Computed values

formula, space group, method, remark, result
K2SO4, Pnma, HSE, -, calculated direct band gap 7.37 eV; calculated band gap with SOC 7.37 eV
GdNiSb, F-43m, HSE, -, calculated direct band gap 1.55 eV; calculated band gap with SOC 0.47 eV
KNa2P, Pmmn, HSE, -, calculated direct band gap 0.93 eV; calculated band gap with SOC 0.93 eV
UCsTe2F, P21/m, HSE, -, calculated direct band gap 1.80 eV
vacancy-ordered double perovskite cesium hafnium iodide, -, HSE, -, calculated direct band gap 3.05 eV; calculated band gap with SOC 2.79 eV; calculated lowest direct bandgap including spin-orbit interaction 2.79 eV
Tm2SmRb3Te6, C2/m, HSE, 4f levels left out, calculated direct band gap 2.63 eV; calculated band gap with SOC 1.65 eV; calculated lowest direct bandgap including spin-orbit interaction 2.50 eV
Tc2CoPbO8, C2/m, HSE, -, calculated direct band gap 1.04 eV
Lu2ErN3, P-3m1, HSE, 4f levels left out, calculated direct band gap 1.54 eV